Simulation summary

At the HSE06 level, the (001) facet of CuZn2P2O8 in P-1, No. 2 (6.1 Å film) shows a calculated band-gap energy of 3.74 eV.